DFT results

Compound	Symmetry	System	Theory	Minimum H-Mo distance [Å]
Mo	Im-3m	Cu_Mo-H_i pair, 108-site supercell, pair separation 2.79 Å, 2 common host neighbors, H coordinated by 4 Mo	r2SCAN	1.82